AgC3N2H6S (space group P-1) by r2SCAN+rVV10 -> stiffness matrix element C45 1.6 GPa, stiffness matrix element C46 -0.5 GPa, stiffness matrix element C56 2.4 GPa
RhZr3S6 (space group R-3) by r2SCAN -> density of states at the Fermi level 0.31 per eV per atom